DFT results

Fe2Ir2Rh2Pt3 intermetallic in Cm was studied in PBEsol+SOC (remark: not the ground state), where its electronic density of states near the Fermi level (within about 0.4 eV) equals 1.158 states/eV per atom, its largest on-site spin moment equals 2.760 μ_B and its highest atom-resolved orbital moment m_L in absolute value equals 0.096 μ_B.